Simulation summary

Compound & Space group & Theory & Result \\
\hline
TiTcFeSb & F$\bar{4}$3m & DFT (r2SCAN) & avg. Bader vol. (Ti) 9.5 Å^3; avg. Bader vol. (Tc) 17.6 Å^3; avg. Bader vol. (Fe) 13.2 Å^3; avg. Bader vol. (Sb) 17.9 Å^3 \\
CsLiTlSb & R3m & r2SCAN+rVV10 & E above hull 15 meV atom⁻¹; atomization energy per atom 2.39 eV atom⁻¹; density ρ 5.49 g/cm³; ΔH$_f$ (incl. SOC) -0.501 eV atom⁻¹ \\
AuSbTe & P3m1 & r2SCAN+rVV10 & average Bader charge of Au -0.48 e; average Bader charge of Sb 0.55 e; average Bader charge of Te -0.07 e \\
BaGeO3 & P-1 & hybrid DFT (HSE06) & calculated bandgap energy 5.18 eV \\
Nb$_2$RuAl$_3$ & P6$_3$/mmc & DFT (r2SCAN) & bulk modulus 179 GPa \\
Sn2GeI6 & P-31m & r2SCAN+rVV10 shifted to the HSE06 gap & refractive index at 589 nm (E ⊥ c) 3.03; index of refraction for c-polarized light (589 nm) 2.88 \\
Ta$_{12}$Sn$_3$Sb & Pmmm & DFT (r2SCAN) & N(E$_F$) with SOC 1.05 per eV per atom \\
Ta$_2$GaSb$_3$ & P$\bar{4}$m2 & DFT (r2SCAN) & Ta 5d orbital occupancy per atom 4.3; centre of gravity of the occupied Ta 5d states with respect to the Fermi energy -2.72 eV; Ga 4s orbital occupancy per atom 1.1; centre of gravity of the occupied Ga 4s states with respect to the Fermi energy -7.33 eV; Ga 4p orbital occupancy per atom 2.3; Sb 5s orbital occupancy per atom 1.5 \\